Simulation summary

H$_{2}$ adsorbed on Cl-precovered Mo(110) with 8.9 Cl atoms per nm², slab area 1.12 × 10⁻¹⁴ cm² per cell by rev-vdW-DF2 => net Bader charge on the adsorbate 0.00 e, work function change on adsorption -0.03 eV, highest harmonic wavenumber of the adsorbate 4282 cm-1
SiCl$_{2}$* → SiCl* + Cl* on Si-terminated CoSi$_{2}$(111) with 16.1 Si/nm² preadsorbed, slab area 1.12 × 10⁻¹⁴ cm² per cell by r2SCAN+rVV10//rev-vdW-DF2 (remark: not checked against measurements) => reaction energy (each species adsorbed separately) -0.36 eV
B$_{2}$H$_{6}$ adsorbate on a clean AlN(10$\bar{1}$0) substrate, coverage 1.08 per nm², reacted: 1 of its B on 1 N, 1 of its B on 1 Al, rearranged, and in the adsorbate 1 B-H bond opened by HSE06-D3//r2SCAN+rVV10 (remark: not checked against measurements; other products may be lower) => reactive adsorption energy from the gas (negative if exothermic) -2.68 eV
gas-phase reaction GeMe3(SiH3) → GeMe3 + SiH3 by a collision-limit estimate on r2SCAN-D4//PBE0-D3(BJ) (remark: not checked against measurements) => log10 of an upper bound on the high-pressure rate constant in s⁻¹ (200 °C) -13.3, log10 of an upper bound on the high-pressure rate constant in s⁻¹ (300 °C) -7.8, log10 of an upper bound on the high-pressure rate constant in s⁻¹ (400 °C) -3.9
clean (110) surface of RuAl, C atom (bonded to H, C and 2 Co) of intact adsorbed dicobalt hexacarbonyl tert-butylacetylene, adsorbate coverage of 1.00 per nm² by r2SCAN on r2SCAN+rVV10 geometries (remark: at best metastable, as a reacted form is lower) => Bader charge of C (ground state) -0.39 e, Bader charge of C (with the core hole, counting its charge) -1.25 e, adsorbate's gain of Bader electrons with the core hole (which overstates the charge transfer) 0.88
isolated slab with 12 metal-atom layers built from bulk ferroelectric Pca21 HfO$_{2}$ in the (101) orientation, without surface passivation, polar axis along [001] by r2SCAN+rVV10 (remark: not checked against measurements; it may have no barrier to the lower form; only metastable) => vacuum level at the polarization's positive face minus that at its negative face -4.11 eV
CH3NCH2 adsorbed on Si-terminated tetragonal WSi2(112) by rev-vdW-DF2 (remark: this method missed its lab check; the surface itself rearranges) => adsorption energy (negative if bound) -1.72 eV, formation energy (against CH4(g), NH3(g) and H2(g)) 1.39 eV
In-Ga-Zn oxide (amorphous, 2:2:1 metal atomic ratio), Zn atom (bonded to 4 O at 1.89 to 2.06 Å), quenched sample no. 5, free of defects by HSE06 on r2SCAN geometries (remark: such values missed their lab check; a learned potential made the glass; the sign means little, as η is near 1) => quadrupole coupling C_Q of ⁶⁷Zn -23.7 MHz
a-InGaZnO$_{4}$ (low density, 5.24 g/cc), In atom (neighbours O at 2.12, 2.12, 2.15, 2.16 and 2.23 Å; nearest metal Zn at 3.19 Å; 3.91 Å from the defect) at an O vacancy holding one H (charge 0; as H on metal; the missing O was bonded to 1 In and 2 Zn; nearest metals Zn at 1.8 Å, In at 1.9 Å, Zn at 2.1 Å, Zn at 2.5 Å and Zn at 3.2 Å) by HSE06 on r2SCAN geometries (remark: not checked against measurements; a learned potential made the glass; this method's Ga and In couplings were 30 to 70% too small in two measured radicals; the isotropic part lacks core polarization; this form is never the stable one in HSE06) => isotropic ¹¹⁵In hyperfine coupling 62.4 MHz, principal ¹¹⁵In hyperfine value (smallest in size) 60.4 MHz, principal ¹¹⁵In hyperfine value (middle in size) 60.6 MHz, principal ¹¹⁵In hyperfine value (largest in size) 66.1 MHz
Pd on Mo's site in free-standing monolayer 2H-MoS2 by r2SCAN+rVV10 (remark: such values missed their lab check) => transition level above valence band (0/-1) 1.32 eV, transition level below conduction band (0/-1) 0.45 eV, transition level relative to the vacuum level (0/-1) -4.84 eV, transition level above valence band (-1/-2) 2.37 eV, transition level below conduction band (-1/-2) -0.60 eV, transition level relative to the vacuum level (-1/-2) -3.79 eV
wurtzite AlN with zirconium substituted on 6.25% of cation sites and a compensating cation-vacancy concentration of 2.08% of cation sites, unstressed, disorder represented by a single Al$_{44}$Zr$_{3}$N$_{48}$ quasirandom cell by r2SCAN+rVV10 (remark: this method missed its lab check) => optical permittivity perpendicular to c 4.45, optical permittivity along c 4.67
C substituting for Si at the Σ3 (111)[1$\bar{1}$0] symmetric tilt boundary in fluorite NiSi$_{2}$, most favorable segregation site, 1 solute per 0.88 nm² by r²SCAN => shortest C-Si distance from the solute 1.94 Å, shortest C-Ni distance from the solute 2.18 Å, Bader charge of the C solute -1.30 e, Voronoi volume of the C solute 13.6 Å³
a-Al$_{2}$O$_{3}$ slab with 7.2 surface OH per nm², reaction O-H* + WCl5 → O-WCl4* + HCl at a full inhibitor layer of acetic acid (bound by AcOH + OH* → C2H3O2* + H2O; 5.4 per nm²), less one molecule per cell,, supercell area 1.11 nm², p$_{gas}$ = 10 Pa by transition-state theory on rev-vdW-DF2//r2SCAN+rVV10 (remark: not checked against measurements; from a constrained structure, not a true saddle; one patch of a glass that a learned potential made; the reference layer relaxed to a lower form; the slab has a lower form; with estimated vibrations) => log10 of the net rate per site in s⁻¹, ignoring competing reactions (250 °C) -17.6, log10 of the net rate per site in s⁻¹, ignoring competing reactions (400 °C) -13.8, log10 of the net rate per site in s⁻¹, ignoring competing reactions (550 °C) -11.3
reaction Co(Cp)* + O* → Co* + cyclo[CH(O)CHCHCHCH]* on Co(0001) by optB88-vdW//rev-vdW-DF2 (remark: the same calculation in rev-vdW-DF2 missed its lab check; the saddle is only one stage's, and another may be higher; a lower path, on which other bonds change too, may exist; DFT didn't follow the whole path) => activation barrier from the separately adsorbed reactants 2.41 eV
amorphous WO$_{3}$ with 4.1 × 10¹⁴ OH/cm² (model of W native oxide), butanethiol adsorbed, supercell area 1.46 nm², p$_{gas}$ = 10 Pa by transition-state theory on rev-vdW-DF2//r2SCAN+rVV10 (remark: not checked against measurements; one patch of a glass that a learned potential made) => log10 of the equilibrium fractional coverage by the intact molecule, ignoring reactions (250 °C) -6.0
amorphous In-Ga-Zn oxide (In:Ga:Zn = 10:1:1), O atom (bonded to 2 In, 1 Ga and 1 Zn; 2.44 Å from the defect) at interstitial H (charge -1; as H on metal; nearest metals Zn at 1.8 Å, In at 2.0 Å, In at 2.1 Å, Zn at 3.2 Å and In at 3.3 Å) by LAK on r2SCAN geometries (remark: such values missed their lab check; a learned potential made the glass; usually not the lowest form at this charge; the sign means little, as η is near 1) => quadrupole coupling C_Q of ¹⁷O -2.22 MHz